marcasite-type ruthenium diphosphide (Pnnm, no. 58) by G0W0@r²SCAN => least direct gap by G0W0 from r2SCAN 1.42 eV, excess of the least direct gap over the band gap by G0W0 from r2SCAN 0.44 eV
Ca3Cs2Br8 (C2/m, no. 12) by G0W0@r²SCAN => least direct gap by G0W0 from r2SCAN 7.46 eV, excess of the least direct gap over the band gap by G0W0 from r2SCAN 0.06 eV
CdKGeAs2 (P-1, no. 2), start: r²SCAN by G0W0@r²SCAN => least direct gap by G0W0 from r2SCAN 1.58 eV, excess of the least direct gap over the band gap by G0W0 from r2SCAN 0.11 eV
Sb2Se3O10 (C2/c, no. 15) by G0W0@r²SCAN => least direct gap by G0W0 from r2SCAN 6.16 eV, excess of the least direct gap over the band gap by G0W0 from r2SCAN 0.11 eV